First-principles data

| crystal | symmetry | theory | result |
|---|---|---|---|
| InAl4GaN6 | P3m1 | LDA | calculated band gap 1.55 eV |
| NbTaLi2O6 | Pmm2, #25 | MACE-MPA-0+D3(BJ) (machine-learned potential) | lowest zone-centre optic mode frequency (negative when imaginary) 75.05 cm⁻¹ |
| Sr2ZnBi2 | Ibam | PBE+D3(BJ) | N(E) within ~0.2 eV of E_F 0.098 states/eV per atom |
| KGaF4 | I-4m2 | HSE06@PBE | calculated E_g^dir 7.860 eV |